Simulation summary

[HSE06 hybrid DFT] substitutional Si on the C site near the SiO2/4H-SiC(1-100) interface, on the 4H-SiC side, 2.1 Å from interface 2, site with 4 Si nearest neighbors (remark: one site in one model; a metastable level; includes a wider rearrangement of the stack; its depth differs with its charge; this method missed its lab check): trap energy ET − EV for the +2/+1 transition, with EV of 4H-SiC = 1.20 eV, energy of the 4H-SiC CBM above the +2/+1 transition level = 1.93 eV, (+2/+1) charge transition level above the VBM of amorphous SiO2 = 3.70 eV, trap depth below the conduction band of amorphous SiO2, +2/+1 transition = 3.78 eV